First-principles data

Within transition-state theory on RPBE with PBEsol's prefactor, Ge_1 on W(211) (remark: the same calculation in r2SCAN+rVV10 missed its lab check on barriers) is found to have a rate constant k_hop(25 °C) per path, easiest direction of 170000 s⁻¹, a rate constant k_hop(100 °C) per path, easiest direction of 4.8e+06 s⁻¹, a rate constant k_hop(250 °C) per path, easiest direction of 2.2e+08 s⁻¹ and a rate constant k_hop(400 °C) per path, easiest direction of 1.8e+09 s⁻¹.
Within transition-state theory on PBEsol with r2SCAN+rVV10's prefactor, an isolated V atom on bare Si(100) with tilted surface dimers in p(2×2) order (remark: the same calculation in r2SCAN+rVV10 missed its lab check on barriers; the adatom is metastable, as it's lower once it enters or rearranges the surface; it lies within the top layers, so is no ordinary adatom; assumes that the spin changes freely along the path; functionals disagree on its spin) is found to have a rate constant k_hop(25 °C) per path, easiest direction of 4.1e-17 s⁻¹, a rate constant k_hop(100 °C) per path, easiest direction of 3.5e-11 s⁻¹, a rate constant k_hop(250 °C) per path, easiest direction of 0.00021 s⁻¹ and a rate constant k_hop(400 °C) per path, easiest direction of 1.2 s⁻¹.